Within DFT (PBEsol), Ge at the Rh Σ11 (113) symmetric tilt GB with [1-10] tilt axis (fcc) (one solute atom per 0.84 nm²) (remark: the same calculation in r2SCAN missed its lab check) is found to have a segregation energy from a substitutional site in bulk Rh (negative if bound) (most stable site) of -0.32 eV.

Within DFT (r2SCAN), Zn segregant at the Al-terminated Rh(111)/α-Al2O3(0001) coincidence interface (one solute atom per 0.75 nm², matched at 3:1 surface cells, rotated by 30°, Al2O3 strained by -2.2% and -2.2%) (remark: not checked against measurements; an idealized interface, with no sites tried inside the Al2O3; the cell's two interfaces act on each other across the thin layer; the host has moments that may be an artifact) is found to have a segregation energy from a substitutional site in bulk Rh (negative if bound) (most stable site) of -0.29 eV.

Within DFT (r2SCAN), Ni at the coincidence interface of Rh(111) with N-terminated WC-type TaN(0001) (substituting for Rh 0.8 Å from the interface plane, one solute atom per 1.00 nm², matched at 16:13 surface cells, rotated by 13.9°, TaN strained by 1.5% and 1.5%) (remark: not checked against measurements; an idealized interface, with no sites tried inside the TaN) is found to have a segregation energy from a substitutional site in bulk Rh (negative if bound) of -0.33 eV.

Within DFT (r2SCAN), In at the Rh(111)/TiN(111) coincidence interface with Ti-terminated TiN (substituting on the most compressed Rh site, one solute atom per 1.00 nm², matched at 16:13 surface cells, rotated by 13.9°, TiN strained by -0.4% and -0.4%) (remark: not checked against measurements; an idealized interface, with no sites tried inside the TiN) is found to have a segregation energy from a substitutional site in bulk Rh (negative if bound) of 0.05 eV.